Simulation summary

| formula | case | theory | remark | reaction energy (final less initial state) [eV] |
|---|---|---|---|---|
| unbroken Si-O bond near the HfO2/SiO2/Si0.75Ge0.25(001) interface (Si0.75Ge0.25 strained to Si) | 0.5 Å into the amorphous SiO2 from interface 1, the upper (001) face of Si0.75Ge0.25 against SiO2, total charge 0, reaction: Si-O + H2O → Si-OH + H-O | HSE06 | one path at one site in one model; the molecule starts bonded to another atom; may include a change elsewhere in the stack; the end differs between HSE06 and r2SCAN; not checked against measurements | 1.71 |
| an O vacancy near the interface of SiO2 on Si(001) | 0.0 Å into the Si from interface 1, total charge 0, reaction: among the atoms of Si-Si + HCl, a step that breaks Si-Si and Cl-H and forms Si-H, Si-H and Si-Cl | r²SCAN+rVV10 | one path at one site in one model; not checked against measurements | 0.56 |
| threefold-coordinated Ga atom with one dangling bond and three N neighbours, near the interface between SiO2 and GaN(1-100) | 0.7 Å into the GaN from interface 2, total charge 0, reaction: Ga• + HF → Ga-F + H | LC-ωPBE | one path at one site in one model; an end point may not be fully relaxed; not checked against measurements | 0.64 |